Simulation summary

Ir9Tm2B6 in #191 by DFT (r2SCAN) -> shear modulus 139 GPa, Young's modulus 355 GPa
CoMn3 in #63 by DFT (r2SCAN) -> volume 12.9 Å³ per atom
Be2TeSe in P-4m2, (112) surface by r2SCAN+rVV10 -> ionization energy 5.75 eV
SnBeAg2Te4 in #82 by a photodiode's simulation (drift-diffusion, with HSE06's gap and carriers and r2SCAN's spectrum) -> photodiode bandwidth 32.81 GHz, bandwidth-efficiency product 32.13 GHz, saturation current density 8755.9 A/cm²